First-principles data

Q: What does DFT (r2SCAN) give for La5AlSi2 (I4/mcm)?
A: The volume is 29.5 Å^3/atom.

Q: What does DFT (r2SCAN) give for Zr₆Co₂Ag (Immm)?
A: The volume is 19.7 Å^3/atom.